Calculated properties

We ran DFT-HSE06 on CsAl(SO₄)₂ in P3̄m1, no. 164 and found that its computed energy gap is 7.59 eV.

When Ra2FeMoO6 in P63mc is calculated with DFT-r2SCAN, the E_f is -2.47 eV per atom.

We ran r2SCAN+rVV10 on RaAg2CdSb2 in P21/m and found that its density is 7.90 g/cm^3, its energy above the convex hull of competing phases is 47 meV per atom, its cohesive energy per atom is 2.93 eV per atom and its total DOS at the Fermi energy is 0.21 per eV per atom.

When V₃Tc₂F₁₅ in P1̄, no. 2 is calculated with r2SCAN+U, the E_f is -2.79 eV per atom.

When Lu₃PdZn₂In₃ in P6̄2m, no. 189 (element: H) is calculated with DFT-r2SCAN, the mean binding energy of hydrogen atoms occupying interstitial voids is 0.55 eV per atom, the volume expansion upon H insertion is -0.1 %, the hydrogen atoms accommodated per host formula unit is 1, the energy above the convex hull of competing phases when fully loaded with hydrogen is -9 meV per atom and the magnitude of ΔV per incorporated H atom is 0.1 Å^3.

When Ba₄Bi₃F₁₇ in R3̄, no. 148 is calculated with PBE0, the computed smallest direct band-gap energy Eg,dir is 7.33 eV, the density is 6.56 g/cm^3 and the energy above the convex hull of competing phases is 7 meV per atom.

When spinel Co₂SiO₄ (double counting: following, kelvin: 600) is calculated with PBEsol+DMFT at 600 K, paramagnetic, the computed energy gap of the paramagnetic state from dynamical mean-field theory is 4.2 eV, the largest long-lived local moment along one axis in paramagnetic DMFT is 2.9 μ_B and the largest equal-time local moment along one axis in DMFT is 2.89 μ_B.

When antifluorite Na₂O (metal: Na) is calculated with DFT-r2SCAN, the reduction limit V_red (vs. Na) is 0.00 V, the gravimetric sodium storage capacity in the initial reduction step is 0 mAh/g, the oxidative decomposition voltage relative to sodium metal is 1.68 V and the Na capacity of the first oxidation step is 432 mAh/g.

We ran r2SCAN+U on Y₂MnO₄ in I4/mmm, no. 139 and found that its computed smallest direct band-gap energy Eg,dir is 1.42 eV.

When LaMgTl in P6₃mc, no. 186 is calculated with DFT-PBE, the density is 7.00 g/cm^3, the energy above the convex hull of competing phases is 27 meV per atom, the cohesive energy per atom is 2.93 eV per atom and the total DOS at the Fermi energy is 0.17 per eV per atom.

When SrYb₃O₄ in Pm3̄m, no. 221 is calculated with DFT-r2SCAN, the density is 9.59 g/cm^3, the energy above the convex hull of competing phases is 63 meV per atom and the cohesive energy per atom is 5.47 eV per atom.

We ran r2SCAN+rVV10 on ThSbSe₂ in P3̄m1, no. 164 and found that its first-step mass loss due to Se release is 15.4 %.

When Pr₂Br₃Cl₃ in P6̄, no. 174 is calculated with r2SCAN+rVV10, the density is 4.70 g/cm^3 and the energy above the convex hull of competing phases is 3 meV per atom.

We ran r2SCAN+U on K3Cu2Mn2F12 in P2 and found that its mean atomic volume is 13.9 Å^3/atom.

When CrIr₂O₆ in P4₂/mnm, no. 136 is calculated with DFT-r2SCAN, the mean atomic volume is 10.3 Å^3/atom.

We ran DFT-HSE06 on Rb₂PdI₅ in C2/m, no. 12 and found that its computed smallest direct band-gap energy Eg,dir is 0.68 eV.

We ran r2SCANh on SrCa₂Bi₂ in Pnma, no. 62 and found that its E_f is -1.09 eV per atom.

We ran DFT-PBE on K2PtP2 in Cmcm and found that its mean atomic volume is 27.3 Å^3/atom.

When Rh₂TiSn in I4/mmm, no. 139 is calculated with DFT-r2SCAN, the E_f is -0.78 eV per atom.

We ran DFT-HSE06 on SrAlO(BO₃) in P6̄, no. 174 and found that its computed smallest direct band-gap energy Eg,dir is 6.30 eV.

We ran DFT-r2SCAN on InSnCl₃ in P6₃mc, no. 186 and found that its E_f is -1.02 eV per atom.

We ran DFT-r2SCAN on Ir₂VGa in Fm3̄m, no. 225 and found that its density is 14.97 g/cm^3, its energy above the convex hull of competing phases is 103 meV per atom, its cohesive energy per atom is 5.90 eV per atom and its total DOS at the Fermi energy is 0.54 per eV per atom.

We ran DFT-HSE06 on AlHTe in Pnnm and found that its computed energy gap is 3.74 eV.

We ran DFT-r2SCAN on LiNiSi₂ in Cmcm, no. 63 and found that its mean atomic volume is 12.8 Å^3/atom.